Compound; Case; Method; Remark; I_IR per cell (E ⊥ surface) [km/mol]
Q³ α-cristobalite SiO2(101) surface (4.9 SiOH nm⁻²); "band of the bend of CH bonded to two C and Ru (mixed with the C-C stretch of CH bonded to two C and Ru; the 4th highest in wavenumber of 6 such; 2 modes per cell) at the reacting site before the step O-Ru(C5H5)(CO)2* + H2O → O-Ru(OH)(CO)2* + CpH (earlier: RuCpEt(CO)2 binds at O-H and loses Et as C2H6), 1.6 nm² cell"; rev-vdW-DF2; not checked against measurements; 11